Computed values

formula  symmetry  case  method  remark  Fermi contact term for ⁶⁹Ga [MHz]  axial hyperfine coupling constant b of ⁶⁹Ga (with A∥ = a + 2b) [MHz]
GaN  -  iron interstitial, charge +2, spin 2, about Cs symmetry, nucleus: Ga with 4 N at 1.85 to 2.07 Å and 1 Fe at 2.40 Å, 2.4 Å from the atom with the most spin, mean of 2 alike  r²SCAN on HSE06 geometries  the isotropic part lacks core polarization; in a test radical the isotropic part was over 25% off the all-electron value  -19.5  0.97
beta-Ga₂O₃  C2/m  gallium vacancy, charge +1, spin 1, on the Ga site with 4 O at a mean 1.84 Å, about C1 symmetry, nucleus: Ga with 4 O at 1.80 to 1.99 Å, 6.39 Å from the atom with the most spin  HSE06  a lower, rearranged state exists; the state is in doubt; the isotropic part lacks core polarization  -13.9  0.68